InMnAgTe3 [P1, #1] by HSE06 hybrid DFT → theoretical VBM–CBM gap 1.3 eV
titanium diselenide [Fd-3m, #227], using the TiS2 cell parameters by CHGNet 0.3.0 (machine-learned potential) (remark: without LO-TO splitting) → highest Γ-point phonon frequency 206 1/cm
YNi [Cmcm] by MACE-MPA-0 (machine-learned potential) (remark: without LO-TO splitting) → highest Γ-point phonon frequency 168 1/cm
TaHfN [Cmmm, #65], using the HfZrN cell parameters by r2SCAN+SOC → theoretical VBM–CBM gap 0.0 eV
GaZnAuSr [R3m, #160] by GGA-PBEsol → Θ_D (elastic) 205.0 K
TiZrSe2Te2 [P3m1, #156] by r2SCAN+D3(BJ) → lowest zone-center optical phonon frequency (negative if imaginary) 24.34 1/cm
Au2Ca2SeTeF2 [P4mm, #99] by DFT-LDA → theoretical min. direct gap 0.351 eV
AuCu2 [Immm] by r2SCAN meta-GGA → v_t (polycrystal) 1.745 km/s, Θ_D (elastic) 246.0 K
AlGaIn2P4 [Pm, #6], -3% [010] uniaxial strain, lateral dimensions fixed by GFN1-xTB (tight binding) → lowest zone-center optical phonon frequency (negative if imaginary) 37.59 1/cm
SrPdAl3 [I4mm] by r2SCAN meta-GGA → ρλ along the c-axis 14.41 10⁻¹⁶ Ω m²
Pd2ZrSi2 [I4/mmm, #139] by GGA-PBEsol → bulk elastic modulus 177 GPa
barium disulfide [I4/mmm, #139] by GGA-PBEsol (remark: doubtful) → ε_s 15